Calculated properties

formula, space group, case, theory, remark, result
"p(2×2)-O/Ir(111) (0.25 ML, fcc hollow)", -, "C atom (bonded to 3 H and N; C-N 1.45 Å; one of 4 alike) of intact adsorbed HfCp(NMe2)3, coverage 0.98 × 10¹⁴ cm⁻²", r²SCAN on r²SCAN+rVV10 geometries, -, Bader charge of C (ground state) 0.40 e; range of the initial-state C 1s shifts over the like atoms (highest less lowest) 0.29 eV
"hydroxylated α-Al2O3(0001), with 15.3 bridging OH per nm²", -, "C atom (bonded to 3 F and C) of intact adsorbed CF3COOH, coverage 0.73 per nm²", r²SCAN on r²SCAN+rVV10 geometries, "partly dissociated, with a bond stretched by over 18%", "Bader charge of C (ground state) 1.87 e; Bader charge of C (with the core hole, counting its charge) 0.94 e; adsorbate's gain of Bader electrons with the core hole (which overstates the charge transfer) 0.09"
a-SiO2 with OH coverage of 4.1 nm⁻², -, "C atom (in a molecule with no bond to the surface; bonded to H and 2 C) of intact adsorbed acetylacetone (enol), coverage 0.69 × 10¹⁴ cm⁻²", r²SCAN on r²SCAN+rVV10 geometries, "one small patch, and a learned potential made the glass; the surface is metastable, as it has a lower form", "Bader charge of C (ground state) 0.16 e; Bader charge of C (with the core hole, counting its charge) -1.28 e; adsorbate's gain of Bader electrons with the core hole (which overstates the charge transfer) 0.07"
"Si(100)-(2×1), with one H on each dimer atom", -, "C atom (in CH3Zn; bonded to 3 H and Zn) of reacted ZnMe2 (split into CH3Zn (on Si) and CH3 (on Si)), coverage 0.85 per nm²", r²SCAN on r²SCAN+rVV10 geometries, "other products may be lower; a charge-transfer final state, so the main line may lie higher", "Bader charge of C (with the core hole, counting its charge) -1.21 e; adsorbate's gain of Bader electrons with the core hole (which overstates the charge transfer) 0.45"
"gaseous 2,2,6,6-tetramethyl-3,5-heptanedione (enol) (Hthd)", -, "C atom (bonded to 4 C; C-C 1.53 to 1.54 Å), free molecule", r²SCAN on r²SCAN+rVV10 geometries, -, "Bader charge of C (ground state) 0.10 e; Bader charge of C (with the core hole, counting its charge) -0.99 e"
In1 N1, "P6_3mc, hexagonal", "carbon on an indium site at an I1-type (0001) stacking fault, in the q = +1 charge state", r²SCAN, -, Bader charge of C (on the site nearest the fault plane) 1.19 e; distance from C to its nearest atom (on the site nearest the fault plane) 1.414 Å; Bader charge of C (far from the fault) 1.22 e; distance from C to its nearest atom (far from the fault) 1.4 Å
Mo(110)-(2×1) with 0.5 ML of O in threefold hollow sites, -, "C atom (bonded to 2 C and N) of intact adsorbed aniline, coverage 0.89 × 10¹⁴ cm⁻²", r²SCAN on r²SCAN+rVV10 geometries, -, "Bader charge of C (ground state) 0.16 e; Bader charge of C (with the core hole, counting its charge) -0.89 e; adsorbate's gain of Bader electrons with the core hole (which overstates the charge transfer) 0.57"
bare TiN(100) surface, -, "C atom (bonded to 2 H and 2 C; one of 2 alike) of intact adsorbed BuOH, coverage 0.86 × 10¹⁴ cm⁻²", r²SCAN on r²SCAN+rVV10 geometries, -, Bader charge of C (ground state) 0.17 e; range of the initial-state C 1s shifts over the like atoms (highest less lowest) 0.25 eV
gaseous methyltrioxorhenium (ReO3Me), -, "C atom (bonded to 3 H and Re), free molecule", r²SCAN on r²SCAN+rVV10 geometries, -, "Bader charge of C (ground state) -0.37 e; Bader charge of C (with the core hole, counting its charge) -1.17 e"
clean (0001) surface of ruthenium, -, "C atom (bonded to H and 2 C, and to 2 Ru of the surface; one of 2 alike) of intact adsorbed (2,4-dimethylpentadienyl)(ethylcyclopentadienyl)ruthenium, coverage 0.99 × 10¹⁴ cm⁻²", r²SCAN on r²SCAN+rVV10 geometries, "partly dissociated, with a bond stretched by over 18%", "Bader charge of C (ground state) -0.23 e; Bader charge of C (with the core hole, counting its charge) -1.11 e; adsorbate's gain of Bader electrons with the core hole (which overstates the charge transfer) 0.90; range of the initial-state C 1s shifts over the like atoms (highest less lowest) 0.07 eV"
bare AlN(10-10) surface, -, "C atom (bonded to 3 H and Ga, and to Al of the surface) of intact adsorbed GaMe3, coverage 1.08 × 10¹⁴ cm⁻²", r²SCAN on r²SCAN+rVV10 geometries, "partly dissociated, with a bond stretched by over 18%; at best metastable, as a reacted form is lower", "Bader charge of C (ground state) -0.74 e; Bader charge of C (with the core hole, counting its charge) -1.38 e; adsorbate's gain of Bader electrons with the core hole (which overstates the charge transfer) 0.18"
bare RuAl(110) surface, -, "C atom (in C14H17Ru; bonded to 3 C and Ru; one of 2 alike) of reacted Ru(EtCp)2 (split into C14H17Ru (on Al and Ru) and H (on Ru)), coverage 1.00 × 10¹⁴ cm⁻²", r²SCAN on r²SCAN+rVV10 geometries, other products may be lower, "Bader charge of C (ground state) -0.13 e; Bader charge of C (with the core hole, counting its charge) -1.17 e; adsorbate's gain of Bader electrons with the core hole (which overstates the charge transfer) 0.85; range of the initial-state C 1s shifts over the like atoms (highest less lowest) 0.30 eV"
clean Si-Co-Si trilayer-terminated CoSi2(111), -, "C atom (bonded to 3 H and C; one of 2 alike) of intact adsorbed HNEt2, coverage 0.91 × 10¹⁴ cm⁻²", r²SCAN on r²SCAN+rVV10 geometries, -, Bader charge of C (ground state) 0.03 e; range of the initial-state C 1s shifts over the like atoms (highest less lowest) 0.19 eV
bare NiAl(110), -, "C atom (bonded to H, O and 2 C) of intact adsorbed AlMe2(OiPr), coverage 1.08 per nm²", r²SCAN on r²SCAN+rVV10 geometries, -, "Bader charge of C (ground state) 0.44 e; Bader charge of C (with the core hole, counting its charge) -0.61 e; adsorbate's gain of Bader electrons with the core hole (which overstates the charge transfer) 0.42"
clean (110) surface of tungsten, -, "C atom (in C4H10Ga; bonded to 3 H and C; C-C 1.53 Å) of reacted GaEt3 (split into C4H10Ga (on W) and C2H5 (on W)), coverage 0.88 × 10¹⁴ cm⁻²", r²SCAN on r²SCAN+rVV10 geometries, "other products may be lower; a charge-transfer final state, so the main line may lie higher", "Bader charge of C (with the core hole, counting its charge) -1.10 e; adsorbate's gain of Bader electrons with the core hole (which overstates the charge transfer) 0.58"
hydroxylated (-111) face of monoclinic-phase HfO2 bearing 2.3 terminal and 2.3 bridging OH groups per square nanometer, -, "C atom (bonded to 3 C and Hf; one of 2 alike) of intact adsorbed Hf(MeCp)2Me(OMe), coverage 0.76 × 10¹⁴ cm⁻²", r²SCAN on r²SCAN+rVV10 geometries, -, "Bader charge of C (ground state) -0.16 e; Bader charge of C (with the core hole, counting its charge) -1.25 e; adsorbate's gain of Bader electrons with the core hole (which overstates the charge transfer) 0.11; range of the initial-state C 1s shifts over the like atoms (highest less lowest) 0.09 eV"
4H-SiC(0001) with each outermost Si capped by one OH, -, "C atom (bonded to 3 H and Al; one of 2 alike) of intact adsorbed AlMe2Cl, coverage 1.02 × 10¹⁴ cm⁻²", r²SCAN on r²SCAN+rVV10 geometries, an idealized termination, "Bader charge of C (ground state) -0.72 e; Bader charge of C (with the core hole, counting its charge) -1.37 e; adsorbate's gain of Bader electrons with the core hole (which overstates the charge transfer) 0.08; range of the initial-state C 1s shifts over the like atoms (highest less lowest) 0.20 eV"
gaseous chlorodiethylaluminium (AlEt2Cl), -, "C atom (bonded to 3 H and C; one of 2 alike), free molecule", r²SCAN on r²SCAN+rVV10 geometries, -, "Bader charge of C (ground state) 0.07 e; Bader charge of C (with the core hole, counting its charge) -1.10 e; range of the initial-state C 1s shifts over the like atoms (highest less lowest) 0.16 eV"
β-Si3N4(0001) surface with 6.0 NH2 and 6.0 NH groups per nm², -, "C atom (in a molecule with no bond to the surface; bonded to 2 O and C) of intact adsorbed acetic acid, coverage 0.67 × 10¹⁴ cm⁻²", r²SCAN on r²SCAN+rVV10 geometries, "less sure, as electrons probably drifted into a level that the hole pulls down", "Bader charge of C (with the core hole, counting its charge) 0.47 e; adsorbate's gain of Bader electrons with the core hole (which overstates the charge transfer) 0.15"
clean C54-TiSi2(001), -, "C atom (bonded to H and 2 C; 3.0 Å above the adsorbate-free surface's top heavy atom) of intact adsorbed pyridine, coverage 0.64 × 10¹⁴ cm⁻²", r²SCAN on r²SCAN+rVV10 geometries, "the thin slab distorts; the surface is metastable, as it has a lower form", "Bader charge of C (ground state) -0.01 e; Bader charge of C (with the core hole, counting its charge) -1.27 e; adsorbate's gain of Bader electrons with the core hole (which overstates the charge transfer) 0.96"
clean a-InGaZnO4 slab, -, "C atom (bonded to 3 C and Ru; one of 2 alike) of intact adsorbed Ru(EtCp)2, coverage 0.86 × 10¹⁴ cm⁻²", r²SCAN on r²SCAN+rVV10 geometries, "one small patch, and a learned potential made the glass; a bond of the surface opens", "Bader charge of C (ground state) -0.05 e; Bader charge of C (with the core hole, counting its charge) -1.20 e; adsorbate's gain of Bader electrons with the core hole (which overstates the charge transfer) 0.15; range of the initial-state C 1s shifts over the like atoms (highest less lowest) 0.06 eV"
clean (111) surface of rhodium, -, "C atom (in C2H5; bonded to 3 H and C) of the adsorbed product of the step ZnEt2 → ZnEt* + Et*, coverage 1.01 × 10¹⁴ cm⁻²", r²SCAN on r²SCAN+rVV10 geometries, the product may have lower forms, "Bader charge of C (ground state) -0.03 e; Bader charge of C (with the core hole, counting its charge) -1.12 e; adsorbate's gain of Bader electrons with the core hole (which overstates the charge transfer) 0.53"
Al3 Ni2, "P-3m1, trigonal", "migration of the carbon interstitial, highest TS for 2D diffusion in the (001) plane, C coordination: 2 Al + 2 Ni", r²SCAN, -, Bader charge of C -1.92 e; Bader volume of C 15.0 Å³
gaseous ethylbenzene (PhEt), -, "C atom (bonded to H and 2 C; the 3rd highest in binding energy of 3 such; one of 2 alike), free molecule", r²SCAN on r²SCAN+rVV10 geometries, -, "Bader charge of C (ground state) 0.00 e; Bader charge of C (with the core hole, counting its charge) -1.23 e"